First-principles data

Calculations on Pr2Zn2I (space group P-6m2, hexagonal) (U: 5, valence: 3) with r2SCAN+U, with Pr³⁺ and U = 5 eV yield a r2SCAN+U energy of the highest occupied 4f state of -5.0 eV and a position of the lowest unoccupied 4f level (r2SCAN+U) of 1.1 eV.
With r2SCAN+U, with Gd³⁺ and U = 5 eV, we obtain for Gd4Si3S12 (space group P2_1/c, monoclinic) (U: 5, valence: 3) a r2SCAN+U energy of the highest occupied 4f state of -7.2 eV and a position of the lowest unoccupied 4f level (r2SCAN+U) of 4.5 eV.